First-principles data

| Crystal | Symmetry | Case | Functional | Remark | Result |
|---|---|---|---|---|---|
| Ni7Ta | P-6m2, #187 | - | MACE-MPA-0 (machine-learned potential) | without LO-TO splitting | ω_max(Γ) 262 cm⁻¹ |
| Hg2Cs2Br2I3Cl | Pm, #6 | uniaxial [001] strain of +1.6% | r2SCAN | - | lattice constant a 8.080 angstrom; b-axis length 6.776 angstrom; c-axis length 8.880 angstrom; crystallographic density Dx 4.491 g/cm3; mean distance to the closest neighbouring atom 2.825 angstrom; minimum first-shell coordination distance d_min of I 2.745 angstrom |